With HSE06 on r²SCAN geometries, we obtain for an O atom (bonded to 1 In, 2 Ga and 1 Zn; 2.78 Å from the defect) at an O vacancy holding two H (charge +2; as one H on metal and a hydroxyl; the missing O was bonded to 2 Ga and 1 Zn; nearest metals Ga at 1.8 Å, Ga at 1.9 Å, Zn at 2.5 Å, Zn at 3.9 Å and Ga at 3.9 Å) in a-InGaZnO4 (remark: such values missed their lab check; a learned potential made the glass) a ¹⁷O quadrupole coupling constant (C_Q) of 3.76 MHz.